compound & symmetry & method & result \\
\hline
Ti2Pd2Cu2InGa & No. 115 & r2SCAN & Ti 3d orbital occupancy per atom 2.9; occupied Ti 3d band center relative to the Fermi level -1.97 eV; Pd 4d orbital occupancy per atom 9.2; occupied Pd 4d band center relative to the Fermi level -3.85 eV; Cu 3d orbital occupancy per atom 9.7; occupied Cu 3d band center relative to the Fermi level -3.32 eV \\
Li2AuVO2 & No. 164 & r2SCAN & Au 5d orbital occupancy per atom 9.8; occupied Au 5d band center relative to the Fermi level -4.71 eV; V 3d orbital occupancy per atom 3.3; occupied V 3d band center relative to the Fermi level -2.88 eV; O 2p orbital occupancy per atom 5.1; occupied O 2p band center relative to the Fermi level -5.49 eV \\